DFT results

According to rVV10, NbPtTaTe6 (Cm, no. 8) has an atomic volume of 28.4 Å^3/atom.
According to r2SCAN, Nb2Ni2Zn3 (C2/m, no. 12) (uniaxial [010] strain of +2%) has an atomic volume of 14.1 Å^3/atom.
According to r2SCAN, ordered Si2.5Sn1.5C (Cm, no. 8) (uniaxial [010] strain of -1%) has an atomic volume of 18.7 Å^3/atom.
According to r2SCAN, spinel MgO4Ti2 (ε_biax = -3.6% in the (111) plane) has an atomic volume of 10.4 Å^3/atom.